First-principles data

| Compound | Space group | Case | Functional | Enthalpy of formation [eV/atom] | measured |
|---|---|---|---|---|---|
| NaAg3O2 | Ibam | - | r2SCAN meta-GGA | -0.57 | - |
| SrGaH5 (strontium gallium hydride) | P4/nmm, #129 | - | r2SCAN+rVV10 | -0.20 | - |
| Ho2CuSn2Sb2 (holmium copper tin antimonide) | Amm2, #38 | spin polarization neglected | r2SCAN+rVV10 | -0.49 | - |
| B2O3 | P32, #145 | - | r2SCAN meta-GGA | -2.51 | B2O3 (phase not stated): formation enthalpy -1272.8 kJ/mol (298 K, crystalline) |
| LiWO2N | Cc, #9 | - | r2SCAN+rVV10 | -1.80 | - |
| AgSeS | P2/m, #10 | - | r2SCAN meta-GGA | -0.07 | - |
| AgI | F-43m | - | r2SCAN+rVV10 | -0.24 | formation enthalpy -0.3233 eV/atom (zinc blende (γ)) |
| AlTaO4 (aluminum tantalum oxide) | C2/m, #12 | - | r2SCAN+rVV10 | -3.24 | - |
| Ni3Ga2Si (nickel gallium silicide) | P6/mmm, #191 | - | r2SCAN meta-GGA | -0.34 | - |
| Ba2CuN2 (barium copper nitride) | I4/mmm, #139 | - | DFT (PBE) | -0.33 | - |
| Ti-Ru-Zn compound TiRu2Zn | Fm-3m, #225 | - | r2SCAN meta-GGA | -0.38 | - |
| Ba2Ge (barium germanide) | Pnma, #62 | - | r2SCAN+rVV10 | -0.66 | - |
| TiMoB4 (titanium molybdenum boride) | P6/mmm, #191 | - | DFT (PBEsol) | -0.75 | - |
| MgCrMoO4 (magnesium chromium molybdenum oxide) | Imm2, #44 | - | HSE06 hybrid DFT | -2.26 | - |
| Li-Ga compound LiGa2 | Immm, #71 | - | r2SCAN meta-GGA | -0.26 | - |
| IrGaGe (iridium gallium germanide) | F-43m, #216 | - | r2SCAN meta-GGA | -0.30 | - |
| Na2O2 (sodium oxide) | C2/m, #12 | - | r2SCAN meta-GGA | -1.15 | Na2O2 (P-62m): formation enthalpy -504.6 kJ/mol (298 K) |
| RbPb2F5 (rubidium lead fluoride) | Immm, #71 | - | HSE06 hybrid DFT | -2.45 | - |
| K4HI3 | R3m, #160 | - | r2SCAN meta-GGA | -1.30 | - |
| CsHgBr3 (cesium mercury bromide) | P3121, #152 | - | r2SCAN+rVV10 | -1.19 | - |
| Na3YBr6 | P21/c | - | r2SCAN+rVV10 | -1.93 | - |
| BaCd2Ge2 (barium cadmium germanide) | I4/mmm, #139 | - | r2SCAN meta-GGA | -0.42 | - |
| 1:2 ordered perovskite Ba3MgTa2O9 | - | - | r2SCAN+rVV10 | -3.38 | - |
| Ca2Ag2Sn2Te5 (calcium silver tin telluride) | P-3m1, #164 | - | r2SCAN+rVV10 | -0.79 | - |
| CoF3 | R-3c | - | r2SCAN meta-GGA | -2.16 | formation enthalpy -790 kJ/mol (298 K) |
| Na2ZnTiO4 | Pc | - | r2SCAN meta-GGA | -2.39 | - |
| TiNbSbO6 | P21/c | - | r2SCAN meta-GGA | -2.59 | - |
| NiHfS2 (nickel hafnium sulfide) | P21/m, #11 | - | r2SCAN meta-GGA | -1.29 | - |
| LiAlSiS4 | I-4 | - | r2SCAN meta-GGA | -1.12 | - |
| Na2TiBr6 (sodium titanium bromide) | P-31m, #162 | - | r2SCAN meta-GGA | -1.49 | - |
| Zn(IO3)2 | P21, #4 | - | r2SCAN meta-GGA | -0.63 | - |
| KNa7Be4I16 (potassium sodium beryllium iodide) | Pm, #6 | - | r2SCAN meta-GGA | -1.14 | - |